Compound  Space group  Theory  V/N [Å³/atom]
Mg3Al  Pm-3m  r²SCAN  21
SrLa6Al2ThN6  Amm2  r²SCAN  21